Calculated properties

With PET-OMat-S (machine-learned potential), we obtain for Pd7Ge (Fm-3m) (+1.2% biaxial strain in the (001) plane) a V/N of 15.3 Å³ per atom.